First-principles data

## Si(100)-(2×1) surface with every surface dimer terminated by one H per atom, etch step (*Si)2SiF2 + H2O(g) → (*Si)SiF2(OH) + *SiH (H2O breaking the Si-Si back bond; once the site has reacted with 1 HF), 1.18 nm² supercell
r2SCAN+rVV10 results
Si-O distance of the newly formed bond in the product: 1.63 Å
Si-H distance of the newly formed bond in the product: 1.49 Å

## amorphous SiO2 with 4.1 OH per nm², reaction O-H* + SiH2I2 → O-SiH2I* + HI (first ligand exchange), 1.45 nm² cell
r2SCAN+rVV10 results
remark: one patch of a glass that a learned potential made
bond distance of the new Si-O bond in the product state: 1.66 Å
bond distance of the new H-O bond in the product state: 0.97 Å

## (0001)-oriented α-Al₂O₃ with a hydroxylated surface, 15.3 bridge-bonded OH per nm², reaction O-H* + SiMe3(OEt) → O-SiMe3* + EtOH (first ligand exchange), 1.37 nm² supercell
r2SCAN+rVV10 results
bond distance of the new Si-O bond in the product state: 1.71 Å

## amorphous Si3N4 with 4.3 NH2 and 4.3 NH per nm², reaction NH2* + nPrCOOH → C4H7O2* + NH3 (nPrCOOH = butanoic acid), 1.16 nm² cell
r2SCAN+rVV10 results
remark: its edge-sharing tetrahedra may be unusually reactive; one patch of a glass that a learned potential made; the slab has a lower form
product-state length of the newly formed Si–O bond: 1.69 Å

## hydroxylated monoclinic HfO2(-111), with 2.3 terminal OH and 2.3 bridging OH per nm², reaction O-H* + Si(nPr)(OMe)3 → O-Si(nPr)(OMe)2* + MeOH (first ligand exchange), 1.31 nm² cell
r2SCAN+rVV10 results
bond distance of the new Si-O bond in the product state: 1.71 Å

## Si0.5Ge0.5(100)-(2×1), with one H on each dimer atom, etch step (*Ge)(*GeH)(*Si)Si(OH) + H2O(g) + H2O(g) → (*Ge)(*GeH)Si(OH)2 + *SiH + H2O(g) (H2O breaking the Si-Si back bond, with a second H2O as the proton's relay), at the Si that starts bonded to O at 1.66, Si at 2.36, Ge at 2.41 and Ge at 2.47 Å, whose 2.36 Å bond breaks, 1.22 nm² cell
r2SCAN+rVV10 results
remark: one random arrangement of the alloy
product Si-O bond length (new bond): 1.65 Å
product Si-H bond length (new bond): 1.49 Å